[RPBE on rescaled rev-vdW-DF2 geometries] Ga in place of one Si atom 2.5 Å below the Si-terminated tetragonal MoSi2(112) surface (remark: the same calculation in rev-vdW-DF2 missed its lab check on pure metals): energy change on replacing one silicon atom with gallium drawn from gaseous GaH₃ less 3/2 H₂, the removed atom going to solid silicon = -0.41 eV, energy of segregation from the corresponding site 4.4 Å deep to this site (negative if favorable) = 0.07 eV
[BEEF-vdW on rescaled rev-vdW-DF2 geometries] substitutional Sb at a lattice site 2.3 Å below the stepped Mo(321) surface (remark: the same calculation in rev-vdW-DF2 missed its lab check on pure metals): energy change on replacing one molybdenum atom with antimony drawn from gaseous SbH₃ less 3/2 H₂, the removed atom going to solid molybdenum = -0.31 eV, energy of segregation from the corresponding site 4.0 Å deep to this site (negative if favorable) = 0.19 eV
[RPBE on rescaled rev-vdW-DF2 geometries] Cu substituting for one Ir atom in the first layer of the Ir(100) surface (remark: the same calculation in rev-vdW-DF2 missed its lab check on pure metals; the real surface reconstructs, unlike this one): E_f(Cu_Ir) with respect to solid Cu and Ir = -0.18 eV, energy of segregation from the corresponding site 3.8 Å deep to this site (negative if favorable) = -0.64 eV
[BEEF-vdW on rescaled rev-vdW-DF2 geometries] substitutional Ge at a lattice site 0.7 Å below the stepped Rh(211) surface (remark: the same calculation in rev-vdW-DF2 missed its lab check on pure metals): E_f(Ge_Rh) with respect to solid Ge and Rh = -1.71 eV, energy of segregation from the corresponding site 4.5 Å deep to this site (negative if favorable) = -1.11 eV
[r2SCAN+rVV10 on rescaled rev-vdW-DF2 geometries] As substituting for one Ti atom at a depth of 1.3 Å in Al-terminated γ-TiAl(110), indices in the basis of the four-atom cell's lattice vectors (remark: the same calculation in rev-vdW-DF2 missed its lab check on pure metals; the slab may have a lower magnetic state): energy change on replacing one titanium atom with arsenic drawn from gaseous AsH₃ less 3/2 H₂, the removed atom going to solid titanium = -0.93 eV, energy of segregation from the corresponding site 4.2 Å deep to this site (negative if favorable) = -0.42 eV
[RPBE on rescaled rev-vdW-DF2 geometries] Ir_Sc in Al₃Sc(111) (Al/Sc-terminated, site depth 0.2 Å) (remark: the same calculation in rev-vdW-DF2 missed its lab check on pure metals): E_f(Ir_Sc) with respect to solid Ir and Sc = 0.30 eV, energy of segregation from the corresponding site 4.9 Å deep to this site (negative if favorable) = -0.87 eV
[rev-vdW-DF2] N_Ti in Ti₅Si₃(0001) (Si/Ti-terminated, site depth 0.2 Å), N does not stay on-site when relaxed (remark: this method missed its lab check on pure metals): energy change on replacing one titanium atom with nitrogen drawn from gaseous NH₃ less 3/2 H₂, the removed atom going to solid titanium = -1.06 eV, energy of segregation from the corresponding site 5.1 Å deep to this site (negative if favorable) = -1.72 eV
[rev-vdW-DF2] Ni_Ir in IrAl(110) (Al/Ir-terminated, site depth 2.3 Å) (remark: this method missed its lab check on pure metals): substitutional formation energy referenced to ferromagnetic solid Ni and to solid Ir = 0.49 eV, energy of segregation from the corresponding site 4.4 Å deep to this site (negative if favorable) = -0.25 eV
[BEEF-vdW on rescaled rev-vdW-DF2 geometries] Si_W in W(100) (site depth 1.5 Å) (remark: the same calculation in rev-vdW-DF2 missed its lab check on pure metals): E_f(Si_W) with respect to solid Si and W = 0.46 eV, energy of segregation from the corresponding site 4.6 Å deep to this site (negative if favorable) = -0.44 eV
[BEEF-vdW on rescaled rev-vdW-DF2 geometries] substitutional Ru at the Ni site 0.1 Å below the Ni/Si-terminated NiSi(010) surface, indexed with b < a < c (remark: the same calculation in rev-vdW-DF2 missed its lab check on pure metals): reaction energy for substituting Ru for Ni, consuming solid Ru and forming ferromagnetic solid Ni = 0.26 eV, energy of segregation from the corresponding site 5.0 Å deep to this site (negative if favorable) = 0.23 eV
[RPBE on rescaled rev-vdW-DF2 geometries] Mo in place of one Co atom 0.9 Å below the Co/Si-terminated CoSi(100) surface (remark: the same calculation in rev-vdW-DF2 missed its lab check on pure metals; the clean slab may be magnetic): reaction energy for substituting Mo for Co, consuming solid Mo and forming ferromagnetic solid Co = 0.97 eV
[BEEF-vdW on rescaled rev-vdW-DF2 geometries] C in place of one Ni atom in the top plane of the ferromagnetic Ni(100) surface, C does not stay on-site when relaxed (remark: the same calculation in rev-vdW-DF2 missed its lab check on pure metals): ΔE_subst with CH₄(g) → C + 2 H₂(g) as the C source and ferromagnetic Ni(s) as the Ni sink = 1.95 eV, energy of segregation from the corresponding site 5.2 Å deep to this site (negative if favorable) = -1.26 eV